Computed values

DFT-PBEsol run on BaFCl (P4/nmm) finished: static dielectric constant = 8.9
DFT (r2SCAN) run on K4CdP2 (R-3m), +1.6% uniaxial strain along [11-20], other dimensions held (remark: doubtful) finished: static dielectric constant = 8.0
DFT-PBEsol run on anatase-type ZrO2, +1% biaxial strain in the (001) plane finished: static dielectric constant = 16.6; vs experimental value: ZrO2 (phase not stated): static permittivity = 25 (gate dielectric)
DFT-PBE run on low quartz (SiO2), -1.2% biaxial strain in the (0001) plane finished: static dielectric constant = 4.6; vs experimental value: unstrained SiO2 (quartz, P3121): static permittivity = 4.68 (single crystal)